Compound & Space group & Method & Calculated smallest direct band-gap energy E$_g$,dir [eV] \\
\hline
SrBe2Si2O7 & Pmn21 & hybrid DFT (HSE06) & 7.73 \\